Calculated properties

P on Si's site with added H near the interface of nitrided SiO2 on the polar faces of 4H-SiC, 3.3 Å into the 4H-SiC from interface 1, the Si face, (0001), of 4H-SiC against nitrided SiO2; r2SCAN (remark: one site in one model; shallow levels aren't counted; the passivant doesn't stay bonded at the defect; its depth differs with its charge); stable charge state at the VBM of 4H-SiC 2 e; most stable charge state when E_F lies at the CBM of 4H-SiC 0.00 e
O vacancy near the (0001)-oriented 4H-SiC/Al₂O₃ interface, 0.8 Å into the amorphous Al2O3 from interface 1, the Si face, (0001), of 4H-SiC against Al2O3; TASK (remark: one site in one model; shallow levels aren't counted; includes a wider rearrangement of the stack; a lower structure may be missing); stable charge state at the VBM of 4H-SiC 2 e; most stable charge state when E_F lies at the CBM of 4H-SiC 0.00 e